Task: estimate the PBEsol+U result for the (11-20) facet of PdNiF6 (R-3, no. 148) (7.4 Å thin film).
Answer: ionization potential 8.19 eV

Task: estimate the DFT-LDA result for a 2D sheet of PdSnSe4 (P2/m, no. 10) (layer count 2).
Answer: ionization potential 5.72 eV

Task: estimate the DFT (r2SCAN) result for the (100) facet of KNaLaNbO5 (P4/nmm, no. 129) (11.5 Å thin film).
Answer: ionization potential 4.53 eV

Q: What does DFT (r2SCAN) give for the (010) facet of ordered LaP0.2As0.8 (Immm, no. 71) (6.1 Å thin film)?
A: The ionization potential is 3.74 eV.